Computed values

HfZrSe4, ultrathin sheet, +3% biaxial strain in its plane / DFT-LDA / energy relative to the unstrained structure: 17.41 meV atom⁻¹ / mean in-plane stress (σxx + σyy)/2 (negative in compression): 2.308 N/m
Hg4TeSeS2 (#8) / SevenNet-l3i5 (machine-learned potential) / isotropic shear modulus μ (Hill approximation): 9.72 GPa / VRH Young's modulus: 26.96 GPa / Voigt-Reuss-Hill Poisson ratio ν_VRH: 0.386 / polycrystalline longitudinal sound velocity: 2.672 km s⁻¹ / transverse elastic wave velocity in the polycrystal: 1.150 km s⁻¹ / Debye temperature derived from elastic moduli: 124.1 K